DFT results

* Na2PtSe2 (Cmc21): r2SCAN meta-GGA high-frequency relative permittivity 6.59, frequency of the lowest Γ-point optical mode 21 cm-1, highest zone-centre phonon wavenumber with the longitudinal-optical (LO) correction 234 cm-1
* Mg7HgTa4O18 (P3): r2SCAN meta-GGA atomic volume 11.2 Å³/atom